Task: estimate the r²SCAN+rVV10 on rescaled rev-vdW-DF2 geometries result for substitutional Sc on one Al site 5.7 Å below the Al-terminated NiAl(100) surface (remark: the same calculation in rev-vdW-DF2 missed its lab check on pure metals; the clean slab may be magnetic).
Answer: E_f(Sc_Al) with respect to solid Sc and Al 0.79 eV

Task: estimate the PBE0-D3(BJ) on r²SCAN+rVV10 geometries result for the reaction Sn-O + H2 → Sn-H + H-O of one molecule with one Sn-O bond in amorphous SnO2 (at one 2.05 Å bond picked for a low transition state, with the attacked Sn bonded to 5 O, and the leaving O to 3 Sn at angles of 102° and 131° to the bond) (remark: not checked against measurements; a learned potential made the glass; other bonds change too; the search is unsure in glasses with a metal).
Answer: relative energy ΔE of the reactant complex (free gas + empty glass = 0) 0.15 eV